Calculated properties

Formula; System; Functional; Remark; Initial-state O 1s binding energy relative to the average for oxygen in the defect-free film [eV]
a-InGaZnO₄ (cooling rate 270 K/ps); O atom (neighbours Ga at 1.92 Å (which has 5 O), Zn at 1.94 Å (4 O), Zn at 2.08 Å (5 O), In at 2.36 Å (6 O)), melt-quench model no. 7, without defects; r²SCAN; "not checked against measurements; a learned potential made the glass"; -0.22